Calculated properties

formula, system, theory, remark, relative energy ΔE (reference: AbBcA BaCcB stacking) [meV per unit cell]
bilayer of α-In2Se3-type In2S3 (fourfold side up) on α-In2Se3-type In2S3 (fourfold side down) in AbBcA AcBbA stacking, "under +4% biaxial strain, stacking listed bottom to top, anions in uppercase", HSE06-D3(BJ) on r²SCAN+rVV10 geometries, "not checked against measurements; sensitive to the layer spacing, which this method didn't relax", 172.38